Simulation summary

Task: estimate the r²SCAN result for Mn3Nb8O16 (Pmna).
Answer: bulk elastic modulus 134 GPa

Task: estimate the r²SCAN result for the Sc-Rh-Bi compound Sc2Rh3Bi2 (I4/mmm).
Answer: bulk elastic modulus 64 GPa

Q: What does r²SCAN give for Cs2BaSiO4 (Cmce)?
A: The bulk elastic modulus is 44 GPa.

Q: What does r²SCAN give for LaScGe (I4/mmm)?
A: The bulk elastic modulus is 65 GPa.